Computed values

formula & case & functional & remark & result \\
\hline
SnO2 (P42/mnm) with F on 3.12% of the O sites (1.7×10²¹ cm⁻³) & periodic array of neutral dopants, at the undoped r2SCAN lattice, no spin-orbit coupling & LAK on r2SCAN geometries & the same calculation in HSE06 missed its lab check & calculated change in the band gap on doping (between the host-like band edges) -0.084 eV \\
InGaZnO4 in the amorphous state & O atom (of a hydroxyl; neighbours Ga at 1.93 Å (which has 4 O), Ga at 1.95 Å (5 O); H at 0.978 Å; 0.98 Å from the defect) at interstitial H (charge +1; as a hydroxyl; nearest metals Ga at 2.4 Å, Ga at 2.5 Å, Zn at 2.7 Å, Ga at 3.0 Å and Ga at 3.1 Å) & HSE06 ΔSCF on r2SCAN geometries & a learned potential made the glass; without the cell's charged background, about 0.2 eV higher per unit of positive charge & core-level O 1s binding-energy shift (relative to its element's mean in the defect-free film) 2.34 eV \\